Computed values

| formula | symmetry | system | method | out-of-plane strain ε⊥ for the (0001) orientation [%] |
|---|---|---|---|---|
| Ge3Si | R3m, #160 | biaxially strained by +2% in the (0001) plane | r2SCAN | -0.633 |
| WMo2Se2Te4 | P3m1, #156 | biaxially strained by -2% in the (0001) plane | r2SCAN+rVV10 | 0.870 |
| CoPdAg2In | P3m1, #156 | biaxially strained by +2.4% in the (0001) plane | r2SCAN | -2.005 |
| WMo2O8 | P-3m1, #164 | biaxially strained by +1.5% in the (0001) plane | r2SCAN+rVV10 | -3.590 |
| HfV2Rh9 | P-3m1, #164 | biaxially strained by -0.8% in the (0001) plane | r2SCAN | 0.419 |
| SnCdTe2 | P3m1 | -1.5% biaxial strain in the (0001) plane | r2SCAN+rVV10 | 1.419 |
| WMo3S6Te2 | P3m1, #156 | biaxially strained by -1.2% in the (0001) plane | r2SCAN+rVV10 | 0.534 |
| Li4RaSb2 | R-3m, #166 | biaxially strained by +1% in the (0001) plane | HSE06 | -0.258 |
| Mg2CdZn3Te6 | P3m1, #156 | biaxially strained by +0.8% in the (0001) plane | r2SCAN | -0.531 |
| 2H-TaS2 | P63/mmc | -3% biaxial strain in the (0001) plane | r2SCAN+D3(BJ) | 0.667 |
| Rb3NbSeTe3 | R3m, #160 | biaxially strained by +2.4% in the (0001) plane | r2SCAN | -1.462 |
| ZnInAsSe | R3m, #160 | biaxially strained by -0.5% in the (0001) plane | HSE06 | 0.289 |
| BeS | P-3m1, #164 | biaxially strained by -1% in the (0001) plane | HSE06+D3 | 0.206 |
| In2Al2PSb3 | R3m | -2% biaxial strain in the (0001) plane | r2SCAN | 1.106 |
| In3Te4 | R-3m, #166 | biaxially strained by +0.5% in the (0001) plane | rVV10 | -0.637 |
| Sc2ZnAl3 | R-3m, #166 | biaxially strained by +0.75% in the (0001) plane | r2SCAN | -0.308 |